Computed values

revTPSS run on cubic IrCu (Pm-3m) finished: total magnetic moment per atom = 0.42 μ_B/atom
PBEsol+SOC run on orthorhombic TiRuCoCu (Pmmm) finished: total magnetic moment per atom = 0.33 μ_B/atom
TPSS run on monoclinic Li5IrO4 (C2/m) finished: total magnetic moment per atom = 0.20 μ_B/atom
r2SCAN+rVV10 run on monoclinic VPtS3Se (Pm), keeping the SnPtS3Se lattice finished: total magnetic moment per atom = 0.19 μ_B/atom